the reaction IrCl2* → IrCl* + Cl* on Al/Ir-terminated IrAl(110) / rev-vdW-DF2 (remark: this method puts whole depositions too far uphill) / reaction energy with each species adsorbed separately 0.02 eV
Ru(0001) (clean surface), reaction [C2F3O2]* + Ru(tmm)(CO)3 → [C2F3O2]Ru(tmm)(CO)2* + CO (Ru(tmm)(CO)3 = tricarbonyl(trimethylenemethane)ruthenium) at a full inhibitor layer of CF3COOH (bound by CF3COOH → C2O2F3* + ½ H2; 6.3 per nm²), less one molecule per cell,, A = 1.57 nm² per cell / r²SCAN+rVV10 (remark: not checked against measurements; the separated products may be too high) / ΔE$_r$ for non-interacting reactants going to non-interacting products 2.28 eV
step in which adsorbed BH$_3$ and adsorbed F react to give adsorbed BH$_2$ and adsorbed HF on Mo(110) / optB88-vdW//rev-vdW-DF2 (remark: not checked against measurements) / reaction energy with each species adsorbed separately 1.56 eV
the reaction MoBr* → Mo* + Br* on Si-terminated tetragonal MoSi2(112) / rev-vdW-DF2 (remark: this method puts whole depositions too far uphill) / reaction energy with each species adsorbed separately 0.69 eV
CHNH* fragmentation step giving CH* + NH* on a CoSi$_2$(110) slab with an Co/Si mixed termination / rev-vdW-DF2 (remark: not checked against measurements) / reaction energy with each species adsorbed separately -0.55 eV
the reaction H2* → 2 H* on Al-terminated θ-CuAl2(001) precovered with 9.6 Cl per nm², 1.46 nm² cell / RPBE//rev-vdW-DF2 (remark: not checked against measurements; the surface itself rearranges; the layer has a lower arrangement that the search missed; may include a further rebuilding of the surface) / reaction energy with each species adsorbed separately -0.14 eV
step in which adsorbed CH$_3$CHCO and adsorbed O react to give adsorbed CH$_2$CHCO and adsorbed OH on Co(0001) / rev-vdW-DF2 (remark: not checked against measurements) / reaction energy with each species adsorbed separately -0.04 eV
CCCCC* → CCCC* + C* on Al-terminated γ-TiAl(110) / RPBE//rev-vdW-DF2 (remark: not checked against measurements) / reaction energy with each species adsorbed separately 0.53 eV
amorphous SiO2 with 4.1 OH per nm², reaction GeH4 → GeH3* + H* (with the H going to the surface's O, opening one of the surface's Si-O bonds), 1.45 nm² cell / ωB97M-V//r²SCAN+rVV10 (remark: not checked against measurements; one patch of a glass that a learned potential made; the reference surface relaxed to a lower form; the slab has a lower form) / reaction energy to the adsorbed products, relative to the separated reactants 0.49 eV
amorphous MoO3 with 4.1 OH per nm² (a model of molybdenum's native oxide), reaction Ru(dmpd)2 → Ru(dmpd)* + dmpd* (Ru(dmpd)2 = bis(2,4-dimethylpentadienyl)ruthenium), 1.46 nm² cell / HSE06-D3(BJ)//r²SCAN+rVV10 (remark: not checked against measurements; one patch of a glass that a learned potential made) / ΔE, separated reactants → adsorbed products, annealed surface -0.03 eV
W(CH$_3$)Cl$_4$* → WCl$_4$* + CH$_3$* on W(110) / rev-vdW-DF2 (remark: this method puts whole depositions too far uphill) / reaction energy with each species adsorbed separately -0.60 eV
reaction Ru(acac)* → Ru* + acac* on Al-terminated RuAl(100), acac: acetylacetonate / optB88-vdW//rev-vdW-DF2 (remark: this method puts whole depositions too far uphill) / reaction energy with each species adsorbed separately 0.27 eV
surface reaction SiHF$_3$_ads → SiF$_3$_ads + H_ads on Ti$_5$Si$_3$(0001), Si/Ti termination / rev-vdW-DF2 (remark: not checked against measurements; the program warned about an electronic state) / reaction energy with each species adsorbed separately -1.03 eV
surface decomposition of SiH$_2$Cl$_2$* to SiH$_2$Cl* + Cl* on the Si termination of NiSi$_2$(111) / rev-vdW-DF2 (remark: not checked against measurements) / reaction energy with each species adsorbed separately -0.87 eV
bare Cu(111), reaction RuO4 → RuO3* + O* at a full inhibitor layer of butanoic acid (bound by nPrCOOH → C4H7O2* + ½ H2; 6.1 per nm²), less one molecule per cell,, 1.48 nm² cell / rev-vdW-DF2//r²SCAN+rVV10 (remark: not checked against measurements; the inhibitors move aside, over an unknown barrier) / reaction energy to the adsorbed products, relative to the separated reactants -1.66 eV
dissociation of adsorbed H$_2$O into adsorbed OH and H on Ni(111) / rev-vdW-DF2 (remark: not checked against measurements) / reaction energy with each species adsorbed separately -0.47 eV
the reaction cyclo[CCCH2CH2CH(O)CCHCH2]* → CCHCH2CCCH2CH2CHO* on Ir(211) / rev-vdW-DF2 (remark: not checked against measurements) / reaction energy with each species adsorbed separately -0.65 eV
the reaction CH2C* → CHC* + H* on Si-terminated C54-TiSi2(111) / rev-vdW-DF2 (remark: not checked against measurements) / reaction energy with each species adsorbed separately 0.28 eV
reaction Hacac* → acac* + H* on Al/Co-terminated CoAl(110), Hacac: acetylacetone (enol), acac: acetylacetonate / rev-vdW-DF2 (remark: not checked against measurements) / reaction energy with each species adsorbed separately -1.02 eV
disordered RuO2 layer on Ru(0001), with 3.8 OH per nm² (a model of ruthenium's native oxide), reaction O-H* + HfCl4 → O-HfCl3* + HCl, 1.57 nm² cell / r²SCAN+rVV10 (remark: not checked against measurements; one patch of a glass that a learned potential made) / reaction energy to the adsorbed products, relative to the separated reactants -1.42 eV / ΔE$_r$ for non-interacting reactants going to non-interacting products -0.93 eV / by-product desorption energy 0.48 eV
the reaction CH3C(CH3)NCCH* → CH3C(CH3)N* + CHC* on Co/Si-terminated CoSi(100) / optB88-vdW//rev-vdW-DF2 (remark: not checked against measurements) / reaction energy with each species adsorbed separately -0.35 eV
(0001) surface of β-Si$_3$N$_4$ with 6.0 OH and 6.0 NH groups per square nanometre, reaction Mo(CO)6 → Mo(CO)5* + CO, A = 1.50 nm² per cell / optB88-vdW//r²SCAN+rVV10 (remark: not checked against measurements; the slab has a lower form) / reaction energy to the adsorbed products, relative to the separated reactants 0.34 eV / ΔE$_r$ for non-interacting reactants going to non-interacting products 0.48 eV / by-product desorption energy 0.14 eV
the reaction CH3C(CH)OH* → CH2C(CH)OH* + H* on Rh(111) / RPBE//rev-vdW-DF2 (remark: not checked against measurements) / reaction energy with each species adsorbed separately -0.08 eV
HCN(ads) → CH(ads) + N(ads) on Si-terminated PtSi(011) (axes b < a < c) / RPBE//rev-vdW-DF2 (remark: not checked against measurements; the surface itself rearranges) / reaction energy with each species adsorbed separately 1.68 eV
surface decomposition of SiBrCl$_3$* to SiCl$_3$* + Br* on the Si termination of TaSi$_2$(10$\bar{1}$2) / r²SCAN+rVV10//rev-vdW-DF2 (remark: not checked against measurements) / reaction energy with each species adsorbed separately -1.23 eV
amorphous HfO$_2$ surface with an OH density of 6.7 nm⁻², reaction O-H* + Hf(NMe2)4 → O-Hf(NMe2)3* + HNMe2 (Hf(NMe2)4 = tetrakis(dimethylamido)hafnium) at a full inhibitor layer of benzenethiol (bound by PhSH + OH* → C6H5S* + H2O; 4.2 per nm²), A = 1.19 nm² per cell / r²SCAN+rVV10 (remark: not checked against measurements; a surface atom is drawn up, over an unknown barrier; one patch of a glass that a learned potential made) / reaction energy to the adsorbed products, relative to the separated reactants 1.37 eV
the reaction PO* → O* + P* on Al-terminated Al3Ta(110) / optB88-vdW//rev-vdW-DF2 (remark: not checked against measurements) / reaction energy with each species adsorbed separately -1.56 eV
amorphous TiO2 with 4.1 OH per nm², reaction O-H* + Hf(NO3)4 → O-Hf(NO3)3* + HNO3, 1.46 nm² cell / HSE06-D3(BJ)//r²SCAN+rVV10 (remark: not checked against measurements; one patch of a glass that a learned potential made) / reaction energy to the adsorbed products, relative to the separated reactants -1.06 eV / ΔE$_r$ for non-interacting reactants going to non-interacting products -0.27 eV / by-product desorption energy 0.78 eV
amorphous Ta$_2$O$_5$ surface with an OH density of 4.7 nm⁻², reaction [C6H5N]H* + Ru(EtCp)2 → [C6H5N]Ru(EtCp)* + EtCpH (Ru(EtCp)2 = bis(ethylcyclopentadienyl)ruthenium) at a full inhibitor layer of aniline (bound by aniline + OH* → C6H6N* + H2O; 3.9 per nm²), A = 1.27 nm² per cell / r²SCAN+rVV10 (remark: not checked against measurements; a spectator ligand has slipped on or left its metal; one patch of a glass that a learned potential made; the slab has a lower form) / reaction energy to the adsorbed products, relative to the separated reactants 2.48 eV
Si(100)-(2×1), with one F on each dimer atom, etch step (*Ge)SiF3 + HF(g) → *GeH + SiF4(g) (HF breaking the last Si-Ge back bond; once the site has reacted with 2 F2; Ge in place of two of the site's Si neighbours), 1.18 nm² cell / rev-vdW-DF2//r²SCAN+rVV10 (remark: not checked against measurements; other bonds change too) / energy change of reaction, separated reactants to products after desorption -1.18 eV / ΔE from separated reactants to adsorbed products, prior to desorption -1.49 eV / E$_{des}$ of the gaseous product 0.30 eV
elementary step Al(N(CH$_3$)$_2$)3Cl* → Al(N(CH$_3$)$_2$)3* + Cl* over the Al–Sc-terminated (111) surface of Al$_3$Sc / optB88-vdW//rev-vdW-DF2 (remark: this method puts whole depositions too far uphill) / reaction energy with each species adsorbed separately 0.07 eV
the reaction MoO(OH)* → MoO* + OH* on Si-terminated Mo5Si3(110) / RPBE//rev-vdW-DF2 (remark: this method puts whole depositions too far uphill) / reaction energy with each species adsorbed separately 0.05 eV